First-principles data

Formula	Method	ΔH_f [eV atom⁻¹]	lab value
cubic LAO	SevenNet-l3i5 (machine-learned potential)	-3.31	LaAlO3 (perovskite, R-3c): formation enthalpy = -1801.6 kJ/mol (298 K)